- calcium hexafluoroplatinate(IV) (CaPtF6) [No. 12]: r2SCAN with spin–orbit coupling spin splitting ΔE_VB 0.00 meV, coefficient α of the SOC-induced valence-band spin splitting 0.00 eV Å, spin-splitting energy ΔE (CB) 0.00 meV, linear spin-splitting coefficient of the conduction band 0.00 eV Å
- C22H36N4O8 [No. 2]: r2SCAN with spin–orbit coupling spin splitting ΔE_VB 0.00 meV, coefficient α of the SOC-induced valence-band spin splitting 0.00 eV Å, spin-splitting energy ΔE (CB) 0.00 meV, linear spin-splitting coefficient of the conduction band 0.00 eV Å
- VCu2AgSe4 [No. 111]: r2SCAN with spin–orbit coupling spin splitting ΔE_VB 0.00 meV, spin-splitting energy ΔE (CB) 0.00 meV
- SrBSe3 [No. 14]: r2SCAN with spin–orbit coupling spin splitting ΔE_VB 0.00 meV, coefficient α of the SOC-induced valence-band spin splitting 0.00 eV Å, spin-splitting energy ΔE (CB) 0.00 meV, linear spin-splitting coefficient of the conduction band 0.00 eV Å
- δ-ammonium bromide: r2SCAN with spin–orbit coupling spin splitting ΔE_VB 0.00 meV, spin-splitting energy ΔE (CB) 0.00 meV
- Ag2RbPSe4 [No. 121]: r2SCAN with spin–orbit coupling spin splitting ΔE_VB 3 meV, coefficient α of the SOC-induced valence-band spin splitting 0.12 eV Å, spin-splitting energy ΔE (CB) 0.00 meV, linear spin-splitting coefficient of the conduction band 0.06 eV Å
- ordered GeTe0.25Se0.75 [No. 160]: r2SCAN with spin–orbit coupling spin splitting ΔE_VB 200 meV, coefficient α of the SOC-induced valence-band spin splitting 1.5 eV Å, spin-splitting energy ΔE (CB) 12 meV
- chalcopyrite silver thioaluminate [No. 122]: r2SCAN with spin–orbit coupling spin splitting ΔE_VB 5 meV, spin-splitting energy ΔE (CB) 0.00 meV
- C16H24N6O22 [No. 2]: r2SCAN with spin–orbit coupling spin splitting ΔE_VB 0.00 meV, coefficient α of the SOC-induced valence-band spin splitting 0.00 eV Å, spin-splitting energy ΔE (CB) 0.00 meV, linear spin-splitting coefficient of the conduction band 0.00 eV Å
- C12H12Br3N2Sb [P-1]: r2SCAN with spin–orbit coupling spin splitting ΔE_VB 0.00 meV, coefficient α of the SOC-induced valence-band spin splitting 0.00 eV Å, spin-splitting energy ΔE (CB) 0.00 meV, linear spin-splitting coefficient of the conduction band 0.00 eV Å
- PaMg2Na3Te6 [No. 12]: r2SCAN with spin–orbit coupling spin splitting ΔE_VB 0.00 meV, coefficient α of the SOC-induced valence-band spin splitting 0.00 eV Å, spin-splitting energy ΔE (CB) 0.00 meV, linear spin-splitting coefficient of the conduction band 0.00 eV Å
- Hg2CaBaF8 [No. 119]: r2SCAN with spin–orbit coupling spin splitting ΔE_VB 8 meV, coefficient α of the SOC-induced valence-band spin splitting 0.07 eV Å, spin-splitting energy ΔE (CB) 0.00 meV
- C15H17N5O2 [No. 2]: r2SCAN with spin–orbit coupling spin splitting ΔE_VB 0.00 meV, coefficient α of the SOC-induced valence-band spin splitting 0.00 eV Å, spin-splitting energy ΔE (CB) 0.00 meV, linear spin-splitting coefficient of the conduction band 0.00 eV Å
- NaLiPbF6 [P-31c]: r2SCAN with spin–orbit coupling spin splitting ΔE_VB 0.00 meV, coefficient α of the SOC-induced valence-band spin splitting 0.00 eV Å, spin-splitting energy ΔE (CB) 0.00 meV, linear spin-splitting coefficient of the conduction band 0.00 eV Å
- AuRb4OBr [No. 107]: r2SCAN with spin–orbit coupling spin splitting ΔE_VB 0.00 meV, spin-splitting energy ΔE (CB) 2 meV, linear spin-splitting coefficient of the conduction band 0.13 eV Å
- C4H7N7O4 [No. 2]: r2SCAN with spin–orbit coupling spin splitting ΔE_VB 0.00 meV, coefficient α of the SOC-induced valence-band spin splitting 0.00 eV Å, spin-splitting energy ΔE (CB) 0.00 meV, linear spin-splitting coefficient of the conduction band 0.00 eV Å